Simulation summary

Calculations on RaTi(BO<sub>3</sub>)<sub>2</sub> (R-3m) with DFT-HSE06 yield a computed E<sub>g</sub>^dir of 3.88 eV, a computed band gap with SOC of 3.88 eV and a computed direct band gap with SOC of 3.88 eV. Calculations on Ni<sub>14</sub>ZnAl (Amm2) with DFT-r2SCAN yield an enthalpy of formation of -0.1 eV atom⁻¹. Calculations on NaBaLaH<sub>6</sub> (P3) with DFT-r2SCAN yield an electron effective mass of 0.96 m0. With DFT-r2SCAN, we obtain for Sc<sub>2</sub>Rh<sub>6</sub>P (Fm-3m) a G of 64.5 GPa, a Young's modulus of elasticity of 175 GPa, a negative ratio of transverse to axial strain of 0.36, a mass density of 8.96 g/cm³, a bulk modulus B of 202 GPa and a universal anisotropy index A^U of 0.16. Calculations on Ba<sub>3</sub>AgBiO<sub>6</sub> (R-3c) with DFT-r2SCAN yield a Bi–O nearest-neighbor distance of 2.13 Å, an Ag–O nearest-neighbor distance of 2.55 Å and a Ba–O nearest-neighbor distance of 2.66 Å. Calculations on Ba<sub>3</sub>Al<sub>3</sub>N<sub>5</sub> (P-1) with r2SCAN shifted to the HSE06 gap yield a photon energy at which the direct absorption coefficient reaches 1 μm⁻¹ of 2.96 eV, a computed absorption onset energy minus bandgap of 0.16 eV, a photon energy at which the direct absorption coefficient reaches 10 μm⁻¹ of 3.74 eV, a coefficient of direct absorption for 589 nm light of 0.00 per μm and a maximum theoretical PV efficiency for a 0.5-micrometer-thick absorber (direct absorption only) of 4.3 %. Calculations on TlSnBr<sub>2</sub>F (P2<sub>1</sub>/m) with r2SCAN+rVV10 yield a number of electrons in occupied 5p states per Sn atom of 1.2, a centroid of the occupied Sn 5p PDOS (E<sub>VBM</sub> = 0) of -3.15 eV, a number of electrons in occupied 4p states per Br atom of 5.3, a centroid of the occupied Br 4p PDOS (E<sub>VBM</sub> = 0) of -2.05 eV, a number of electrons in occupied 2p states per F atom of 5.6 and a centroid of the occupied F 2p PDOS (E<sub>VBM</sub> = 0) of -4.30 eV. Calculations on KAg2SbS3 (P-1) with r2SCAN shifted to the HSE06 gap yield a computed absorption onset energy minus bandgap of 0.14 eV, a photon energy at which the direct absorption coefficient reaches 10 μm⁻¹ of 2.97 eV, a coefficient of direct absorption for 589 nm light of 0.00 per μm and a maximum theoretical PV efficiency for a 0.5-micrometer-thick absorber (direct absorption only) of 8.5 %. Calculations on Ni<sub>2</sub>Pd<sub>3</sub>Cu<sub>3</sub> (Immm) with DFT-r2SCAN yield a ρλ figure of merit along the worst transport axis of 13.5 ×10⁻¹⁶ Ω m² and a current spin polarisation P of 37 %. With DFT-r2SCAN, we obtain for Fr<sub>3</sub>CrH<sub>6</sub> (Fm-3m) an avg. Bader vol. (Fr) of 40.8 Å^3, an avg. Bader vol. (Cr) of 11.6 Å^3 and an avg. Bader vol. (H) of 12.4 Å^3. With DFT-r2SCAN, we obtain for Rb3Pm2ErO6 (C2/m, no. 12) a mean Bader effective charge Q<sub>B</sub> of Rb of 0.80 e, a mean Bader effective charge Q<sub>B</sub> of Pm of 2.11 e, a mean Bader effective charge Q<sub>B</sub> of Er of 2.13 e and a mean Bader effective charge Q<sub>B</sub> of O of -1.46 e. With r2SCAN+rVV10, we obtain for C<sub>30</sub>H<sub>26</sub>N<sub>12</sub>S<sub>2</sub> (P-1) a density-of-states mass of conduction electrons of 15 m0, an effective density of states in the conduction band at 300 K of 1.4e+21 cm⁻³, a CB1–CB2 separation of 0.07 eV, an effective mass of holes of 7.7 m0, a hole DOS effective mass of 6.7 m0 and a VB effective density of states at 300 K of 4.3e+20 cm⁻³. Calculations on Sr<sub>2</sub>CuTaO<sub>6</sub> (C2/m) with DFT-r2SCAN yield an average volume per atom of 13 Å^3/atom. With DFT-HSE06, we obtain for GaTaVO<sub>6</sub> (P4<sub>2</sub>nm) a maximum absolute local magnetic moment on V (atomic-sphere integration) of 0.81 μ_B. Calculations on NaEu<sub>2</sub>O<sub>3</sub> (Immm) with DFT-r2SCAN yield a computed E<sub>gap</sub> of 0.0 eV. Calculations on Ba<sub>3</sub>Se<sub>2</sub>S (C2/c) with r2SCAN+rVV10 yield an E<sub>hull</sub> of 6 meV atom⁻¹, an energy of cohesion of 4.93 eV atom⁻¹ and a mass density of 4.77 g/cm³.